Computed values

thulium gallium oxide (Tm3GaO6) (Cmc21)
functional: r2SCAN
average volume per atom: 13 Å³/atom